Ca2Ni3PtSb4 (space group P-4m2, no. 115)
functional: DFT-r2SCAN
Pt-site V_zz: -1.90 ×10²¹ V/m²
Pt-site field-gradient asymmetry parameter: 0.00

AgAu4 (space group I4/m, no. 87)
functional: DFT-r2SCAN
Au-site V_zz: -1.66 ×10²¹ V/m²
Au-site field-gradient asymmetry parameter: 0.97
magnitude of the Au quadrupole coupling constant: 22.0 MHz
highest Au NQR frequency: 12.6 MHz

PtB (space group P-1)
functional: DFT-r2SCAN
Pt-site V_zz: 46.4 ×10²¹ V/m²
Pt-site field-gradient asymmetry parameter: 0.27

La3Pt2Ga4 (space group C2/m)
functional: DFT-r2SCAN
Pt-site V_zz: 53.2 ×10²¹ V/m²
Pt-site field-gradient asymmetry parameter: 0.09

Ca8PdAu2 (space group C2/m, no. 12)
functional: DFT-r2SCAN
Au-site V_zz: 3.06 ×10²¹ V/m²
Au-site field-gradient asymmetry parameter: 0.24

Rb3PaU3Se8 (space group R-3m, no. 166)
functional: r²SCAN+rVV10
Rb-site V_zz: -4.41 ×10²¹ V/m²
Rb-site field-gradient asymmetry parameter: 0.40
magnitude of the Rb quadrupole coupling constant: 14.2 MHz
highest Rb NQR frequency: 7.30 MHz

CaAu2GeS4 (space group I222, no. 23)
functional: r²SCAN+rVV10
Au-site V_zz: -47.8 ×10²¹ V/m²
Au-site field-gradient asymmetry parameter: 0.01

Cs6Au2HCl3 (space group C2/m, no. 12)
functional: r²SCAN+rVV10
Au-site V_zz: -0.29 ×10²¹ V/m²
Au-site field-gradient asymmetry parameter: 0.45
magnitude of the Au quadrupole coupling constant: 3.89 MHz
highest Au NQR frequency: 2.01 MHz

La3Mg2Rh3 (space group P63/mcm, no. 193)
functional: DFT-r2SCAN
La-site V_zz: 6.16 ×10²¹ V/m²
La-site field-gradient asymmetry parameter: 0.27
magnitude of the La quadrupole coupling constant: 30.7 MHz
highest La NQR frequency: 6.53 MHz
Mg-site V_zz: 0.15 ×10²¹ V/m²
Mg-site field-gradient asymmetry parameter: 0.00

NiPd2Au (space group R-3m, no. 166)
functional: DFT-r2SCAN
Au-site V_zz: 6.94 ×10²¹ V/m²
Au-site field-gradient asymmetry parameter: 0.00
magnitude of the Au quadrupole coupling constant: 91.8 MHz
highest Au NQR frequency: 45.9 MHz

CsK2OsBr8 (space group P2/m, no. 10)
functional: r²SCAN+rVV10
Os-site V_zz: 35.6 ×10²¹ V/m²
Os-site field-gradient asymmetry parameter: 0.08
magnitude of the Os quadrupole coupling constant: 739 MHz
highest Os NQR frequency: 370 MHz

Y2FeRh2Ir2B4 (space group Fmmm)
functional: DFT-r2SCAN
Ir-site V_zz: 25.7 ×10²¹ V/m²
Ir-site field-gradient asymmetry parameter: 0.71
magnitude of the Ir quadrupole coupling constant: 507 MHz
highest Ir NQR frequency: 274 MHz

Ra2OsO5(OH) (space group Cm, no. 8)
functional: DFT-r2SCAN
Os-site V_zz: 24.6 ×10²¹ V/m²
Os-site field-gradient asymmetry parameter: 0.88
magnitude of the Os quadrupole coupling constant: 512 MHz
highest Os NQR frequency: 287 MHz

Ca2Ir2Ge2C (space group C2/m)
functional: DFT-r2SCAN
Ir-site V_zz: -6.64 ×10²¹ V/m²
Ir-site field-gradient asymmetry parameter: 0.80

La6RhZn2 (space group P-62m, no. 189)
functional: DFT-r2SCAN
Rh-site V_zz: 10.8 ×10²¹ V/m²
Rh-site field-gradient asymmetry parameter: 0.00
Zn-site V_zz: 4.00 ×10²¹ V/m²
Zn-site field-gradient asymmetry parameter: 0.11
magnitude of the Zn quadrupole coupling constant: 11.8 MHz
highest Zn NQR frequency: 3.53 MHz

LaIrGe (space group Pnma, no. 62)
functional: DFT-r2SCAN
Ir-site V_zz: 26.4 ×10²¹ V/m²
Ir-site field-gradient asymmetry parameter: 0.08

SrPdAuZn (space group R3m, no. 160)
functional: DFT-r2SCAN
Au-site V_zz: 22.8 ×10²¹ V/m²
Au-site field-gradient asymmetry parameter: 0.00
magnitude of the Au quadrupole coupling constant: 302 MHz
highest Au NQR frequency: 151 MHz

YScPtCu (space group Amm2, no. 38)
functional: DFT-r2SCAN
Pt-site V_zz: -18.7 ×10²¹ V/m²
Pt-site field-gradient asymmetry parameter: 0.45

Sc4Au2ZnGa (space group R-3m, no. 166)
functional: DFT-r2SCAN
Au-site V_zz: 2.01 ×10²¹ V/m²
Au-site field-gradient asymmetry parameter: 0.00
magnitude of the Au quadrupole coupling constant: 26.5 MHz
highest Au NQR frequency: 13.3 MHz

Mg5PdAu2 (space group Pbam, no. 55)
functional: DFT-r2SCAN
Au-site V_zz: 8.05 ×10²¹ V/m²
Au-site field-gradient asymmetry parameter: 0.45

BaPt2Ge2 (space group C2/c)
functional: DFT-r2SCAN
Pt-site V_zz: -16.5 ×10²¹ V/m²
Pt-site field-gradient asymmetry parameter: 0.97

Sr3Ir4Zn4 (space group I-43m)
functional: DFT-r2SCAN
Ir-site V_zz: -24.0 ×10²¹ V/m²
Ir-site field-gradient asymmetry parameter: 0.00

WMnPt2 (space group P4/mmm, no. 123)
functional: DFT-r2SCAN
W-site V_zz: 4.05 ×10²¹ V/m²

Mg3IrAl3Ge2 (space group P-62m)
functional: DFT-r2SCAN
Ir-site V_zz: 9.36 ×10²¹ V/m²
Ir-site field-gradient asymmetry parameter: 0.00